DFT results

Crystal, Symmetry, Method, Volume [Å³/atom]
calcium indium iodide (CaIn2I4), Pnma, DFT-r2SCAN, 40